DFT (LDA) predicts that Ta2MoCo9 intermetallic (#160) (-0.8% biaxial strain in the (0001) plane) has a DOS within ~0.4 eV of EF of 0.953 states/eV per atom, a strain energy Es of 2.805 meV atom⁻¹ and an average in-plane normal stress (+ tensile, − compressive) of -5.299 GPa.
DFT (LDA) predicts that Cr2SeTe (P4mm) (+0.8% uniaxial strain along [100]) has a DOS within ~0.2 eV of EF of 0.925 states/eV per atom, a mean Fermi speed of 2.063 10⁵ m/s, a DOS spin polarization near EF of 41.06 %, a largest local spin magnetic moment μ_spin of 0.333 Bohr magnetons, a strain energy Es of 0.006 meV atom⁻¹ and a σ (uniaxial, tension positive) of -0.100 GPa.
DFT-PBE predicts that Al2NP (R3m) has a volume of 15.3 A^3/atom.
DFT (LDA) predicts that NbMo3S8 (P-6m2) (+0.75% uniaxial strain along [0001]) has a DOS within ~0.4 eV of EF of 0.190 states/eV per atom.
DFT-PBEsol gives β-LiAg (#221) a K0 of 52 GPa.
DFT-PBEsol gives ordered W0.25Mo0.75 (#65) a maximum first-shell W–neighbour separation r_max of 2.725 Å.
DFT-PBEsol gives Ga2S2Te (#109) a conduction-band effective mass of 0.37 mₑ.
PET-OMAD-S (machine-learned potential) predicts that MnP-type PtGe (+1.2% shear strain between [001] and [100]) has a strain energy Es of 0.530 meV atom⁻¹ and a τ_shear of 0.898 GPa.